First-principles data

| Crystal | System | Functional | Remark | XPS chemical shift of C 1s relative to carbon bonded to 3 H and N in gaseous cyclopentadienyl tris(dimethylamino)zirconium [eV] | Initial-state part of the C 1s shift (relative to C bonded to 3 H and N in gaseous ZrCp(NMe2)3) [eV] | ΔEFS(C 1s) relative to C bonded to 3 H and N in gaseous CpZr(NMe2)3 [eV] |
|---|---|---|---|---|---|---|
| adsorbate-free Ge(100) with buckled Ge-Ge dimers in a p(2×2) arrangement | C atom (bonded to 3 H and N; one of 6 alike) of intact adsorbed ZrCp(NMe2)3, surface coverage 0.78 nm⁻² | r²SCAN ΔSCF on r²SCAN+rVV10 geometries | not checked against measurements | 0.01 | 1.99 | -1.98 |